hybrid DFT (HSE06) predicts that Ge on the P site (GeP) (next to 1 B) in monoclinic GaBPSb (Cm, #8) (substitution level 1/6) has a density of electronic states g(E) within roughly 0.4 eV on either side of the Fermi level of 0.100 states/eV per atom.